Calculated properties

Within r2SCAN+rVV10, an isolated Mo adatom on Cu(100) whose top layer contains Si at a fraction of 1/4 (remark: not checked against measurements; the adatom is metastable, as it's lower once it enters or rearranges the surface; functionals disagree on its spin; the added element's arrangement is assumed) is found to have an E_d (hopping, easiest direction) of 0.759 eV and an activation barrier for atomic exchange between the adatom and the surface layer of 0.332 eV. Within ωB97M-V//ωB97X-D3(BJ), the gas-phase dissociative ionization e⁻ + VO(OMe)3 → VO(OMe)2 + OCH3⁺ (rearranged) + 2 e⁻ (remark: not checked against measurements) is found to have a thermochemical threshold at 0 K of 10.58 eV. GeBr2⁺ → Br⁺ + GeBr in the gas phase was studied in ωB97M-V//ωB97X-D3(BJ) (remark: not checked against measurements), where its dissociation energy at 0 K equals 5.41 eV. Within transition-state theory on rev-vdW-DF2//r2SCAN+rVV10, the ligand transfer F* + HCl → Cl* + HF, which hands Cl to a top Al atom (originally bonded to 2 O and 2 F) on non-crystalline Al2O3 with 7.2 F atoms per square nanometre (in-plane supercell area: 1.11 nm2) (remark: r2SCAN+rVV10 missed its lab check on barriers; a lower path may exist; one patch of a glass that a learned potential made; the barrier may be largely the molecule's release from another site; the products lie above the transition state; the surface is metastable, as it has a lower form) is found to have a lg(r/s⁻¹) per free surface site at 150 °C, starting from the gas at a pressure of 1 Torr of 0.4, a lg(r/s⁻¹) per free surface site at 250 °C, starting from the gas at a pressure of 1 Torr of 0.8, a lg(r/s⁻¹) per free surface site at 350 °C, starting from the gas at a pressure of 1 Torr of 1.1, a log10 k_ads→TS (s⁻¹) at 150 °C, adsorbed state as reactant of 4.6, a log10 k_ads→TS (s⁻¹) at 250 °C, adsorbed state as reactant of 6.0 and a log10 k_ads→TS (s⁻¹) at 350 °C, adsorbed state as reactant of 7.0. the electron-induced dipolar dissociation of gaseous Ni(O)H into H⁻ and NiO⁺ was studied in ωB97M-V//ωB97X-D3(BJ) (remark: not checked against measurements; a ground state's spin is unsure), where its thermochemical threshold at 0 K equals 10.49 eV. H diffusing interstitially in AlV2C in P6_3/mmc, #194 (highest saddle point for diffusion in the (001) plane, H coordinated by 1 Al and 2 V) was studied in DFT-r2SCAN, where its q_Bader(H) equals -0.87 e and its hydrogen atomic volume V from Bader partitioning equals 5.8 Å^3. oxygen interstitial (O_i) in amorphous In2O3 (at a site where it rests at charge 0 as a peroxide ion, with O bonded to In at 2.23 Å, In at 2.31 Å, In at 2.49 Å, and O bonded to In at 2.16 Å, In at 2.43 Å, Fermi level at the conduction band minimum, against ½O2) was studied in DD-PBE0 (remark: a learned potential made the glass; not checked against measurements, and a related check on crystals missed; one site in one model), where its defect formation energy, q = 0 equals 1.11 eV and its defect formation energy, q = -2 equals -0.29 eV. an O vacancy at the 180° domain wall on (100) in polar orthorhombic (Pca2₁) ZrO2 (same tetragonal distortion in both domains, no polar-layer offset, q = +2, defect at nonpolar parent coordinates (0.25, 0.75, 0.25), 3-coordinate O site, 51 Å² of DW per defect, DW motion without O leaving its cation tetrahedron) was studied in PBEsol on r2SCAN+rVV10 geometries (remark: not checked against measurements; the defect changes its form as the wall passes; a layer can be half reversed, so the wall's places are only nominal; the wall slides freely from some places; the fixed cell favours places midway through a step; depends on the cell's width; uncorrected for its images' field, which can attract the wall), where its largest overall uphill energy for the domain wall to get past the defect, easier of the two directions equals 0.693 eV and its maximum cumulative energy rise as the domain wall passes the defect, harder direction equals 0.701 eV. Within r2SCAN+rVV10, perovskite SrTiO3 with 1 La for Sr and 1 Al for Ti in 4 formula units (lowest arrangement found, (001) film at 0% biaxial strain, space group P1, pseudocubic axes a ≤ b) (remark: not checked against measurements; for one orientation of the dopants; from finite fields, so perhaps 2-3% low) is found to have an optical dielectric constant along the a axis of 5.06, a b-axis optical permittivity of 5.15 and a clamped-ion dielectric constant in the c direction of 5.12. Within r2SCAN+rVV10, the reaction Si-O + HCl → Si-Cl + H-O of one molecule with one Si-O bond in phosphosilicate glass (P/Si molar ratio 0.125, simulated as Si32P4O74) (one 1.63 Å bond in a 137° Si–O–Si bridge, selected for low TS energy, attacked Si center bearing 4 O, leaving O shared by 2 Si, evaluated prior to the molecule's arrival) (remark: the glass is a bond-switching model) is found to have a Bader charge on Si at the site of attack of 3.27 e and a net Bader charge on the departing O of -1.63 e. Within HSE06 at r2SCAN's lattice, interstitial O (O(i)) in rutile SnO2 (charge state 0, C2 symmetry) is found to have an O–O bond length at the defect of 1.455 Å. substitutional defect Au_Mo in an unsupported 2H-MoSe2 sheet one monolayer thick was studied in dielectric-dependent range-separated hybrid r2SCAN (remark: such values missed their lab check), where its charge-state transition level (+1/+2) referenced to the VBM equals -0.25 eV, its charge-state transition level (+1/+2) under the CBM equals 2.69 eV, its ε(+2/+1) vs. vacuum equals -6.24 eV, its charge-state transition level (0/+1) referenced to the VBM equals 0.74 eV, its charge-state transition level (0/+1) under the CBM equals 1.70 eV and its ε(+1/0) vs. vacuum equals -5.25 eV. A Ga atom (bonded to 4 O; 3.86 Å from the defect) at interstitial H (charge -1; as H on metal; nearest metals Ga at 1.6 Å, Zn at 2.9 Å, Ga at 3.2 Å, In at 3.2 Å and Ga at 3.3 Å) in non-crystalline InGaZnO4 was studied in DFT-r2SCAN (remark: such values missed their lab check; a learned potential made the glass; usually not the lowest form at this charge), where its nuclear quadrupole coupling constant C_Q of ⁷¹Ga equals 27.9 MHz and its EFG asymmetry parameter η equals 0.63. Within ωB97M-V//ωB97X-D3(BJ), the gas-phase ion-pair formation e⁻ + WF5(NHtBu) → WF5⁻ + NHtBu⁺ (rearranged) + e⁻ (remark: not checked against measurements) is found to have a thermochemical threshold at 0 K of 5.71 eV. CH2C(C)CO(a) → CH2CC(a) + CO(a) on the ruthenium (10-15) surface was studied in RPBE//rev-vdW-DF2 (remark: the top lies below the separated reactants or products), where its E_a from the adsorbed reactant equals -0.33 eV. Within r2SCAN+rVV10, the antipolar Pbca phase of ZrO2 with Y and Ta substituted on 12.5% and 12.5% of the cation sites, respectively (relaxed lattice parameters and positions (zero stress), one Zr24Y4Ta4O64 SQS, no configurational averaging) (remark: not checked against measurements) is found to have an energy referenced to the polar Pca21 structure of -12.3 meV per formula unit.